Calculated properties

| Formula | Symmetry | Case | Theory | Remark | Result | experiment |
|---|---|---|---|---|---|---|
| Hf3S3Se2Te | R3 | - | r2SCAN+D3(BJ) | - | electron effective mass m* 0.56 mₑ | - |
| ScZr2MgN | P4/mmm | +2.4% biaxial strain parallel to (001) | hybrid DFT (HSE06) | - | minimum optical phonon frequency ω_min at the Γ point (imaginary modes negative) 177.4 cm⁻¹ | - |
| Na3BiSe4 | I-42m | - | DFT-PBEsol | without LO-TO splitting | highest phonon wavenumber at q = 0 (without LO–TO splitting) 206 cm⁻¹ | - |
| ZnSiSe3 | R-3 | - | r2SCAN+D3(BJ) | - | orientationally averaged effective hole mass (harmonic average) 0.372 mₑ; highest Γ-point phonon frequency of the simulation cell 414.8 cm⁻¹ | - |
| W5Ag | Cmmm | +1% biaxial strain in the (001) plane | r2SCAN+D3(BJ)+SOC | - | atomic volume 16.2 Å³/atom | - |
| ordered MgSiAs0.5P1.5 | C2 | - | DFT-PBEsol | - | electron effective mass m* 0.34 mₑ | - |
| Li2AlRhO4 | P2/m | - | DFT (r2SCAN) | - | electron effective mass m* 1.07 mₑ | - |
| InGe | P4/mmm | - | DFT-PBEsol | - | formation enthalpy 0.17 eV atom⁻¹ | - |
| GaAl6BN8 | P-4m2 | +1% biaxial strain parallel to (001) | M06-HF | - | calculated lowest direct band-gap energy E_dir 9.839 eV | - |
| MgZn5S2Se4 | Cm | ε_[001] = -1%, uniaxial | DFT (r2SCAN) | - | ε(0) 8.6 | - |
| Mg2Si2PSbAs2 | C2 | +3% biaxial strain in the (001) plane | PBEsol+D3(BJ) | - | calculated lowest direct band-gap energy E_dir 0.843 eV | - |
| Nb4AuAlC2 | P-6m2 | - | DFT (r2SCAN) | - | resistivity ρ at 300 K 29.6 μΩ·cm | - |
| BiSbTe3 | P2/m | at p = 1 GPa | HSE06+D3(BJ) | - | calculated band gap E_g 0.33 eV | - |
| ZrSSe | P2_1/m | - | evGW0@r2SCAN | - | calculated band gap E_g 1.51 eV | ZrSSe (P-3m1): band gap = 1.46 eV (single crystal, n-type, approximate) |
| ordered In2GeTe0.5S0.5 | I-4 | - | DFT-PBEsol | - | bulk modulus K 45 GPa | - |
| KPtO6I | P312 | +0.75% biaxial strain parallel to (11-20) | MACE-MPA-0+D3(BJ) (machine-learned potential) | - | strain energy per atom 0.510 meV atom⁻¹; direction-averaged in-plane stress σ_ip (positive for tension) 0.688 GPa | - |